β-Si₃N₄(0001) with 6.0 NH₂/nm² and 6.0 NH/nm², band of the antisymmetric N-H stretch of NH2 bonded to Si (one mode per cell) at the reacting site after the step N-H* + Hf(NMe2)4 → N-Hf(NMe2)3* + HNMe2, lateral cell size 1.5 nm² | rev-vdW-DF2 (remark: such values missed their lab check in r2SCAN+rVV10; the product may have lower forms) | harmonic wavenumber: 3462 cm-1
argutite (GeO₂), Y_Ge, Q = +1, S = 1, pseudo-C2v symmetry | DD-PBE0 on HSE06 geometries | net spin on all the Ge atoms: -0.04 electrons | net spin on all the O atoms: 2.05 electrons | net spin on all the Y atoms: -0.01 electrons
TiSi2 (Fddd), free-standing 1.24 nm thick (111) film, with a the shortest axis and c the longest, 20 atomic layers, both faces Si-terminated and cut 0.28 Å above the next Si layer, with 4.4 N atoms/nm² adsorbed in an ordered layer on the top face, 300 K, current along [1-10], by projection on atomic spheres | r²SCAN | share of the ballistic conductance (layer 6 from the top, Si): 1.6 % | share of the ballistic conductance (layer 7 from the top, Si): 1.1 % | share of the ballistic conductance (layer 8 from the top, Si): 1.5 % | share of the ballistic conductance (layer 9 from the top, Si): 1.3 % | share of the ballistic conductance (layer 10 from the top, Ti): 10.2 % | share of the ballistic conductance (layer 11 from the top, Ti): 10.8 %
h-BN, (C_N + C_N) complex, at the measured lattice, charge +1, spin 1/2, about C2v symmetry, nucleus: B with 1 N at 1.42 Å and 2 C at 1.51 Å, 1.51 Å from the atom with the most spin | HSE06 (remark: in a test radical the isotropic part was over 25% off the all-electron value) | isotropic ¹¹B hyperfine coupling a: -17.3 MHz | axial ¹¹B hyperfine coupling b (A∥ = a + 2b): 2.81 MHz
hydroxylated monoclinic HfO2(-111), with 2.3 terminal OH and 2.3 bridging OH per nm², O atom (in Cl3HMoO; bonded to H and Mo, and to Hf of the surface) of the adsorbed product of the step O-MoCl4* + H2O → O-MoCl3(OH)* + HCl (earlier: MoCl5 binds at O-H and loses Cl as HCl), coverage 0.76 per nm² | PBEsol ΔSCF on r2SCAN+rVV10 geometries (remark: its lab check passed, but had no case like this; the product may have lower forms) | core-level O 1s binding energy (from the vacuum level of the adsorbate-free surface, calibrated to one measured line): 536.87 eV | core-level O 1s binding-energy shift (relative to the substrate's own line): 1.52 eV
yttrium aluminum garnet (Al₅Y₃O₁₂), Cr_Y | HSE06 (remark: less sure for a partly filled d or f shell; the carriers may be the host's own; a charge may not be stable; the host's gap may be too narrow; this method missed its lab check) | transition level above valence band (+2/+1): 0.50 eV | transition level below conduction band (+2/+1): 5.79 eV
MgO, (Ti_Mg + V_O) complex, charge 0, spin 1, about C4v symmetry | DD-PBE0 on HSE06 geometries | net spin on all the Mg atoms: 0.12 electrons | net spin on all the O atoms: 0.20 electrons | net spin on all the Ti atoms: 1.68 electrons
bilayer of SnSSe (Se-Sn-S from the bottom) on SnSSe (S-Sn-Se from the bottom) in AbC AcB stacking, stacking order: bottom → top, anions: uppercase | r2SCAN+rVV10 (remark: not checked against measurements) | interlayer spacing between the facing atomic planes: 3.178 Å | electrostatic potential step (vacuum above minus below): 3.0 mV | interlayer shear mode of rigid layers: 16.5 cm-1 | interlayer breathing mode of rigid layers: 28.3 cm-1 | mean electrostatic potential at the upper layer's atoms minus the lower's: 2.9 mV | electron transfer from the lower layer to the upper: 0.08 ×10¹² cm⁻²
an O vacancy with added 2 F near the interface of monoclinic HfO2(001) on amorphous SiO2, 6.2 Å into the amorphous SiO2 from interface 1 | HSE06 (remark: one site in one model; not checked against measurements) | binding energy (positive if bound) relative to 2 free F atoms (charge 0 before and after): 10.21 eV | binding energy (positive if bound) relative to 2 free F atoms (Fermi level at the CBM of monoclinic HfO2): 10.21 eV
Ni3Al (Pm-3m), interstitial N, under 1 bar each of NH3 and H2, if no compound forms | r²SCAN (remark: not checked against measurements; run without spin, though r2SCAN would give the crystal moments) | log10 of the solubility in N atoms per host atom (100 °C): -5.1 | log10 of the solubility in N atoms per host atom (400 °C): -2.6
reaction Ti(CH3CH(CH3)O)4* + H* → Ti(CH3CH(CH3)O)3* + CH3CH(CH3)OH* on Si/Ti-terminated Ti5Si3(0001) | harmonic transition-state theory on rev-vdW-DF2 (remark: this method missed its lab check on barriers; the program warned about an electronic state; the saddle is only one stage's, and another may be higher; a much lower path may exist; DFT didn't follow the whole path) | log10 of the forward rate constant in s⁻¹ (200 °C, per site at unit coverages): -15.5 | log10 of the forward rate constant in s⁻¹ (300 °C, per site at unit coverages): -10.5 | log10 of the forward rate constant in s⁻¹ (400 °C, per site at unit coverages): -7.0 | log10 of the backward rate constant in s⁻¹ (300 °C, per site at unit coverages): -0.1
protolysis reaction Ga(CH₃)₃(g) + HN(CH₃)₂(g) → Ga(N(CH₃)₂)(CH₃)₂(g) + CH₄(g) | r2SCAN-D4//ωB97X-D3(BJ) (remark: the same calculation in ωB97M-V missed its lab check on activation energies) | activation enthalpy at 298 K (from separated reactants, singlet path): 33.8 kJ/mol
MoC (P6̄m2), Rh diffusion by exchange with a vacancy, occupying the Mo lattice site, associated with a missing Mo atom | r²SCAN | Bader charge of Rh (at the transition state): 0.48 e | magnetic moment of Rh (at the transition state): 0 μB | relaxation volume (at the transition state): 0.7 Å³ | shortest Rh-C distance (at the transition state): 1.90 Å
the reaction SiHCl3* → SiHCl2* + Cl* on Si-terminated tetragonal WSi2(112) precovered with 4.8 CH3 per nm², 1.24 nm² cell | harmonic transition-state theory on rev-vdW-DF2 (remark: this method missed its lab check on clean surfaces' barriers; the barrier may be too high, as the path starts above the reactants' lowest state; the layer rearranges into a higher form than its reference, and a lower one may exist) | log10 of the forward rate constant in s⁻¹ (200 °C): -5.9 | log10 of the forward rate constant in s⁻¹ (300 °C): -2.8 | log10 of the forward rate constant in s⁻¹ (400 °C): -0.7 | log10 of the reaction probability per collision from the gas (300 °C, if the layer doesn't block it): -16.8
the reaction MoH2Cp2* → MoH2(Cp)* + (Cp)* on Mo(110) precovered with 10.3 CO per nm², 1.75 nm² cell | optB88-vdW//rev-vdW-DF2 (remark: the same calculation in rev-vdW-DF2 missed its lab check on clean surfaces' barriers; the saddle has no imaginary mode on a rigid slab) | energy of the transition state less that on the clean surface, both relative to the gas: 2.90 eV
alpha-Al₂O₃, Ni_Al, charge -1, spin 1, about C3 symmetry, nucleus: Ni with 6 O at 1.98 to 2.07 Å, part of the defect and with the most spin | DD-PBE0 on HSE06 geometries | net spin on the atom (in its Voronoi cell): 1.749 electrons